Crystal; Space group; Theory; Remark; Mixing enthalpy with respect to I4/mcm SrTiO3 and I4/mcm BaTiO3 [meV atom⁻¹]
BaSrTi2O6; Fm-3m; PBE; doubtful: the cell and its end members may not have kept one structure; 7.656